Q: What does r2SCAN give for La₂PdZnAs₂O₂ in P-4m2, No. 115?
A: The elastic constant (C11) is 151 GPa, the elastic constant (C12) is 46.2 GPa, the elastic constant (C13) is 67.3 GPa, the elastic constant (C33) is 87.6 GPa, the elastic constant (C44) is 32.1 GPa and the elastic constant (C66) is 46.6 GPa.

Q: What does r²SCAN+rVV10 give for Sr6SbP3 in P21/m?
A: The elastic constant (C44) is 21.6 GPa, the elastic constant (C55) is 17.1 GPa, the elastic constant (C66) is 17.5 GPa, the elastic constant (C15) is 2.0 GPa, the elastic constant (C25) is 0.4 GPa and the elastic constant (C35) is -5.2 GPa.